Q: What does r2SCAN meta-GGA give for Ir2ZnB in P63/mmc (remark: metallic, and in good metals electrons carry most of the heat)?
A: The Pugh's ratio B/G is 2.66, the longitudinal sound velocity v_L is 4.98 km s⁻¹, the shear wave velocity is 2.49 km s⁻¹, the Debye sound velocity v_D is 2.80 km s⁻¹, the Debye temperature is 361 K and the theoretical minimum κ_L is 1.0 W m⁻¹ K⁻¹.

Task: estimate the r2SCAN meta-GGA result for orthorhombic BaBiBF10 in Pnma, #62.
Answer: hole eff. mass (b direction) 30 m0

Q: What does r2SCAN meta-GGA give for SrNiSn2Ge in I4mm?
A: The density of states at the Fermi energy including spin-orbit interaction is 0.30 per eV per atom.

Q: What does r2SCAN meta-GGA give for EuO(OH) in P21/m?
A: The ΔE_hull is 0.0 meV per atom, the cohesive energy per atom is 4.95 eV/atom and the mass density is 6.49 g/cm³.

Q: What does r2SCAN meta-GGA give for monoclinic PtPd3Sr6 in P21/m, #11?
A: The distance between nearest palladium atoms is 2.81 angstrom, the distance between the nearest palladium and platinum atoms is 2.88 angstrom and the distance between the nearest strontium and palladium atoms is 3.01 angstrom.

Task: estimate the r2SCAN meta-GGA result for Sc3PdCu8 in P3m1.
Answer: lightness (L*) 77, a* coordinate in CIELAB color space 3, CIELAB b* 2 and C* (CIELAB color) 4

Q: What does r2SCAN meta-GGA give for monoclinic Pd2Ni2Zr2HfAs4 in Pm, #6?
A: The elastic tensor component C46 is 2.7 GPa.

Q: What does r2SCAN meta-GGA give for rhombohedral Al3NaCs2F12 in R-3m, #166?
A: The Pugh's ratio B/G is 2.02, the longitudinal sound velocity v_L is 4.88 km s⁻¹, the shear wave velocity is 2.67 km s⁻¹, the Debye sound velocity v_D is 2.97 km s⁻¹, the Debye temperature is 364 K and the theoretical minimum κ_L is 0.96 W m⁻¹ K⁻¹.

Task: estimate the r2SCAN+rVV10 result for CsAs4O6Br in P6/mmm.
Answer: in-plane (ab) hole effective mass 0.81 m0

Q: What does r2SCAN+U+rVV10 give for Zn-kapellasite (Cu3ZnO6H6Cl2)?
A: The Bader volume averaged over Cu sites is 9.5 Å³, the Bader volume averaged over Zn sites is 9.8 Å³, the Bader volume averaged over O sites is 13.4 Å³, the Bader volume averaged over H sites is 2.4 Å³ and the Bader volume averaged over Cl sites is 27.7 Å³.

Task: estimate the r2SCAN+rVV10 shifted to the HSE06 gap result for Cs3PrEr2Te6 in C2/m.
Answer: n_∞ 2.47, electronic contribution to the dielectric constant 6.11, index of refraction n for 589 nm light 2.77, optical anisotropy Δn in the long-wavelength limit 0.118, birefringence at a wavelength of 589 nm 0.223 and energy at which direct absorption first reaches 1 per micrometre 2.73 eV

Task: estimate the r2SCAN+rVV10 result for monoclinic C11H14N2O in C2/c, #15.
Answer: mean atomic volume 9 Å3/atom

Q: What does r2SCAN with spin–orbit coupling give for orthorhombic PaAgSrS4 in Imma, #74?
A: The spin-orbit-induced spin splitting in the valence band is 0.00 meV, the α (VB spin splitting) is 0.00 eV Å, the CB spin splitting is 0.00 meV and the conduction band spin splitting parameter α_c is 0.00 eV Å.

Q: What does r2SCAN with spin–orbit coupling give for Ba4BiPBr2 in P2/m?
A: The spin-orbit-induced spin splitting in the valence band is 0.00 meV, the α (VB spin splitting) is 0.00 eV Å, the CB spin splitting is 0.00 meV and the conduction band spin splitting parameter α_c is 0.00 eV Å.

Task: estimate the r2SCAN shifted to the HSE06 gap result for BaPaTaO6 in P-31c.
Answer: n_∞ 1.90, electronic contribution to the dielectric constant 3.60, index of refraction n for 589 nm light 1.93, optical anisotropy Δn in the long-wavelength limit 0.132, birefringence at a wavelength of 589 nm 0.143 and Abbe coefficient 39

Task: estimate the r2SCAN+U+rVV10 result for cubic VSrCs2I6 in Fm-3m, #225.
Answer: splitting between the top valence band and the next same-spin band 0.02 eV